| Formula | Space group | Case | Theory | Remark | Result | observed |
|---|---|---|---|---|---|---|
| AgLaO₂ | No. 166 | - | HSE06@PBE | - | computed band gap 3.14 eV | - |
| NaNbO₃ | No. 160 | - | DFT-PBEsol | - | density 4.419 g/cm³; lattice constant a 5.567 Å; lattice constant c 6.884 Å; mean distance from the Na site to its 12 nearest neighbours 2.805 Å | NaNbO3 (Pbcm): density = 4.57 g/cm³ (theoretical (X-ray) density) |
| AlB₇As₈ | No. 44 | - | LAK | - | computed band gap 0.53 eV | - |
| B2 TiAl | - | - | PBEsol+U | without LO-TO splitting | highest zone-center phonon 323 cm-1 | - |
| HfS₃ | - | two-dimensional structure, +0.8% equibiaxial in-plane strain | DFT-HSE06 | - | electron affinity 4.51 eV | - |
| fcc Co | - | +1.5% strain along [111], no Poisson relaxation | SevenNet-l3i5 (machine-learned potential) | - | energy relative to the unstrained cell 2.028 meV/atom; uniaxial stress, positive in tension 4.056 GPa | - |
| Ti₄MoC₅ | No. 166 | uniaxial [0001] strain of +1.5% | DFT-PBE | - | volume 10.3 Å³/atom | - |
| Cd3ZnO4 | P1 | - | PBE0 | doubtful: it includes the strain energy of another functional's geometry | energy relative to the C2/m order -4.989 meV/atom | - |
| Al5BN3As3 | Cm | at 3 GPa | DFT-PBEsol | doubtful: the average over energy may be far from the value at the Fermi level itself, and can even change the other way | density of states within about 0.4 eV of the Fermi level 0.147 states/eV per atom | - |
| CO₂ | No. 154 | P = 9 GPa | HSE06@PBE | - | computed smallest direct gap 8.983 eV | - |
| AlVN2H | P-6m2 | +2% biaxial strain in the (0001) plane | SCAN | - | density of states within about 0.2 eV of the Fermi level 0.122 states/eV per atom; spin polarisation near the Fermi level 28.24 %; largest spin moment on one atom 0.959 μB | - |
| TiSi₃O₈ | No. 160 | +1.12% shear deformation between [0001] and [11̄00] | DFT-PBE | doubtful | electron effective mass 4.29 m_e | - |
| Mo3ReS8 | Imm2 | -1% biaxial strain in the (010) plane | PBE+D3(BJ) | - | longest distance from Re to its first shell of neighbours 2.401 Å; strain normal to the (010) plane 0.441 % | - |
| BaSrTi₂O₆ | No. 8 | -1.5% biaxial strain parallel to (001) | DFT-PBE | - | lattice constant a 5.595 Å; lattice constant b 5.574 Å; lattice constant c 8.256 Å; density 5.375 g/cm³; mean distance to the nearest neighbour 2.057 Å; shortest distance from Sr to its first shell of neighbours 2.672 Å | - |
| ordered PdGe₀.₅Si₀.₅ | No. 11 | uniaxial [010] strain of +2.25% | LAK | - | density of states within about 0.2 eV of the Fermi level 0.247 states/eV per atom | - |
| Ga₂AlN₃ | No. 36 | -2.4% biaxial strain parallel to (001) | GLLB-SC | - | hole mass (harmonic mean over directions) 0.664 m_e | - |
| Ti₄Co₅Ni | No. 123 | - | DFT-PBEsol | - | volume 12.1 Å³/atom | - |
| Co4MgGe | P-6m2 | at 10 GPa | DFT (LDA) | - | magnetic moment 0.50 μB/atom | - |
| ordered Sn₀.₅Si₀.₅O₂ | No. 3 | - | MACE-MPA-0 (machine-learned potential) | - | shear modulus (Hill average) 19.13 GPa; Young's modulus (Hill average) 48.50 GPa | - |
| rock salt AgCl | - | - | LAK | - | bulk modulus 46 GPa | bulk modulus = 43.41 GPa (rock salt, 295 K, adiabatic, from single-crystal elastic constants, ultrasonic pulse) |
| Sn₂Pb₃Si₃ | No. 8 | - | PET-OMat-S (machine-learned potential) | without LO-TO splitting | highest zone-center phonon 378 cm-1 | - |
| Pb₂TiSnO₆ | No. 25 | +0.5% biaxial strain parallel to (010) | DFT-PBE | - | lattice constant a 4.054 Å; lattice constant b 7.974 Å; lattice constant c 4.299 Å; density 8.088 g/cm³; mean distance to the nearest neighbour 2.065 Å; shortest distance from O to its first shell of neighbours 1.758 Å | - |
| MgAg2 | C2/m | - | optB88-vdW | - | density of states within about 0.2 eV of the Fermi level 0.259 states/eV per atom | - |
| HfZrNb₂O₈ | No. 10 | - | DFT-PBE | - | lattice constant a 6.179 Å; lattice constant b 3.568 Å; lattice constant c 6.194 Å; density 7.523 g/cm³; mean distance to the nearest neighbour 2.173 Å; β of the conventional cell 109.4 ° | - |
| AuGa3 | Amm2 | +1.5% shear strain between [010] and [100] | DFT-PBEsol | - | mean distance to the nearest neighbour 2.686 Å; shortest distance from Ga to its first shell of neighbours 2.678 Å; longest distance from Ga to its first shell of neighbours 3.056 Å | - |
| LaYRu₄As₄ | No. 12 | - | DFT-PBE | - | density of states within about 0.2 eV of the Fermi level 0.439 states/eV per atom | - |
| MgZnSc4O8 | F-43m | +2.4% uniaxial strain along [001], other dimensions held | rev-vdW-DF2 | - | electron effective mass 0.53 m_e | - |
| Sc₃Ga₂AlN₆ | No. 156 | +3% (0001) biaxial strain, out-of-plane dimension fixed | MACE-MPA-0 (machine-learned potential) | - | energy relative to the unstrained cell 21.03 meV/atom; mean in-plane stress, positive in tension 8.277 GPa | - |
| Cu6MnO8 | R-3m | - | DFT-PBE | doubtful | largest spin moment on one atom 2.430 μB | - |
| Ba₂SrSn₃O₉ | No. 65 | - | MACE-MPA-0 (machine-learned potential) | - | bulk modulus 134 GPa | - |
| KBaI3 | Pnma | - | PET-OMat-S+D3(BJ) (machine-learned potential) | without LO-TO splitting | highest zone-center phonon 125 cm-1 | - |
| Bi7AsTe4 | P3m1 | - | GFN1-xTB (tight binding) | - | lowest optical phonon at the zone centre (negative if imaginary) 29.32 cm⁻¹ | - |